First-principles data

We ran r²SCAN on monoclinic MnFe3Co10 (Pm, monoclinic) and found that its calculated band-gap energy is 0.0 eV.
We ran r²SCAN on tetragonal Fe2Co2Ni (I4mm, tetragonal) and found that its calculated band-gap energy is 0.0 eV.